At the r2SCAN meta-GGA level, a Ni5SnAs2(001) slab (space group Immm) (11.1 Å film) shows an E_vac − EF of 5.05 eV.
According to DFT (PBEsol), a Fe2HfSi2(010) slab (space group Pbcm) (13.9 Å film) (remark: doubtful) has an E_vac − EF of 4.24 eV.
According to HSE06 hybrid DFT, the (001) surface of Ti2NbSi6 (space group C222) (13.1 Å film) has an E_vac − EF of 3.79 eV.
According to v2-sregTM, a film with its surfaces parallel to the (110) planes of ZrPd2In (about 9 Å thick) has an E_vac − EF of 4.03 eV.
At the DFT (PBEsol) level, neutral S on the Se site (site 2 of 5) in a sheet of NbMo2SSe5 (27-atom cell) shows an E_vac − EF of 5.47 eV.
At the HSE06 hybrid DFT level, a Ru4RhAl5(101) slab (space group P4/mmm) (8.7 Å film) shows an E_vac − EF of 3.96 eV.
According to N12, the (11-20) surface of HfZrAsP (space group R3m) (3.7 Å film) has an E_vac − EF of 4.10 eV.
At the optPBE-vdW level, a MnFeAl2(110) slab (space group Fm-3m) (4.1 Å film) shows an E_vac − EF of 4.62 eV.